According to PBEsol, YIn2Sn (P4/mmm) has a formation energy of -0.51 eV/atom.
According to r2SCAN+rVV10, CrPS3 (C2/m) has a bulk modulus of 35 GPa.
At the r²SCAN level, BaSb2 (P21/m) shows a bulk modulus of 32 GPa.
At the r2SCAN+U level, Ca2W3O8 (Cm) shows a lattice thermal conductivity along a at 300 K by the Boltzmann equation in r2SCAN+U of 7.34 W/(m K), a lattice thermal conductivity along b at 300 K by the Boltzmann equation in r2SCAN+U of 11.14 W/(m K), a lattice thermal conductivity along c at 300 K by the Boltzmann equation in r2SCAN+U of 13.36 W/(m K), a lattice thermal conductivity in its best direction at 300 K by the Boltzmann equation in r2SCAN+U of 13.50 W/(m K), a free path beyond which half of the heat is carried at 300 K by the Boltzmann equation in r2SCAN+U of 70.2 nm and a mean lattice thermal conductivity with one isotope of each element at 300 K by the Boltzmann equation in r2SCAN+U of 10.69 W/(m K).
At the r2SCAN+rVV10, from the Fermi surface level, Zr2RhCu (Fm-3m) shows a mean plasma frequency of 5.02 eV.
According to Boltzmann equation in r2SCAN, Gd3InO6 (R-3) (remark: without scattering by spins) has a ratio of the best direction's lattice thermal conductivity to the worst's at 300 K by the Boltzmann equation in r2SCAN of 1.15, a lattice thermal conductivity in its worst direction at 300 K by the Boltzmann equation in r2SCAN of 9.70 W/(m K) and a mean lattice thermal conductivity in r2SCAN at 300 K of 10.7 W/(m K).
At the PBEsol, with independent particles level, half-Heusler NiZnSb (gap: HSE06, wavelength: 248, period: 100, width: 30, height: 150) shows a film's refractive index n at 248 nm of 1.88 and a film's extinction coefficient k at 248 nm of 2.54.
According to r²SCAN, the (210) surface of AgCu2SbS4 (Pmn21) has a work function of 5.49 eV.
At the r²SCAN level, GaSiO3 (C2/c) shows a shear modulus of 28 GPa and a Young's modulus of 73 GPa.
At the r2SCAN+rVV10 level, Cs2SnTe4 (Pnma) shows a density of 5.11 g/cm³, an energy above competing phases of -9 meV/atom and a cohesive energy of 2.93 eV/atom. Experimentally, Cs2SnTe4 (orthorhombic) has a density of 5.04 g/cm³ (single crystal, calculated from lattice parameters, X-ray).
At the r²SCAN level, La8Ge5S (I-4) shows a formation energy of -1.13 eV/atom.
According to r²SCAN, KAu5 (P6/mmm) (element: Au) has a quadrupole splitting of ¹⁹⁷Au of 3.12 mm/s.
At the r²SCAN level, Y4ThN5 (I4/m) shows a net magnetic moment of 0.00 μB/atom.
According to r²SCAN, ScRuGe (P-62m) has a net magnetic moment of 0.00 μB/atom.
According to r2SCAN+rVV10, 2H-WTe2 (P63/mmc) has a formation energy of -0.08 eV/atom. Experiment gives WTe2 (Pmn21) a formation enthalpy of -38 kJ/mol (single crystal, 298.15 K, fluorine combustion calorimetry).
At the r2SCAN+rVV10 level, Zn5Se4S (P3m1) shows a shear modulus of 30 GPa and a Young's modulus of 79 GPa.
According to Eliashberg theory (on r2SCAN's linear response, with PBEsol's spin-orbit correction), ThSe (P4/nmm) has a Sommerfeld coefficient γ in r2SCAN, with any correction for spin-orbit coupling of 4.25 mJ/(mol K²), a superconducting temperature by anisotropic Eliashberg theory in r2SCAN, with any correction for spin-orbit coupling of 0.0 K, an electron-phonon coupling λ of 0.38, a superconducting temperature by isotropic Eliashberg theory of 0.0 K, a product of λ and the phonons' mean square energy in r2SCAN, with any correction for spin-orbit coupling of 47 meV² and a logarithmic mean energy of the phonons that couple in r2SCAN, with any correction for spin-orbit coupling of 7.5 meV. In experiments on ThSe (Fm-3m), the superconducting temperature is 1.7 K.
According to r²SCAN, a (0001) slab of Ho2Pt6B (R-3m) has a work function of 4.91 eV.
At the r2SCAN+rVV10 level, the (010) surface of perovskite SrHfS3 (Pnma) shows a surface energy of 0.84 J/m2.
At the r²SCAN level, the (150) surface of La2InN (Cmcm) shows a surface energy of 0.72 J/m2.
According to HSE06, LiSi2N3 (Cmc2_1) has a computed least direct gap of 6.99 eV, a density of 3.01 g/cm³ and an energy above competing phases of -106 meV/atom.
According to optB86b-vdW, Cu8Si (I4/mmm) has a density of 8.41 g/cm³, an energy above competing phases of 7 meV/atom and a states at Fermi level of 0.30 per eV per atom.
According to HSE06, LiMoS2 (P-1) has a computed band gap of 1.63 eV.
At the r2SCAN with independent particles and HSE06's gap, at 589 nm level, Y4O4S3 (Amm2) shows a birefringence at 589 nm, if that lies below the direct gap of 0.600 and a refractive index at 589 nm, if that lies below the direct gap of 2.40.
According to r²SCAN, BaMg2Se3 (Cmcm) has an electronic permittivity of 5.34.
At the r²SCAN level, Zn5Te4S (Imm2) shows a lattice thermal conductivity in its best direction at 300 K by the Boltzmann equation in r2SCAN of 9.49 W/(m K).
According to HSE06, Mg2Si3O8 (C2/m) has a computed band gap of 7.41 eV.
According to GLLB-SC, Hg2GeSe4 (I-4) has a computed excess of the least direct gap over the band gap in GLLB-SC of 0.00 eV.
At the r2SCAN+rVV10 level, Sr2La2O5 (Cmce) shows a formation energy of -3.38 eV/atom.
According to r2SCAN+U, LiNi2O4 (Imma) has a shear modulus of 68 GPa and a Young's modulus of 177 GPa.
At the r2SCAN+rVV10 level, Ge4SiSe6 (Cc) shows a volume of 26.4 Å³/atom.
At the linear response in r2SCAN level, orthorhombic CuS (Cmcm) shows an electron-phonon coupling λ of 0.35.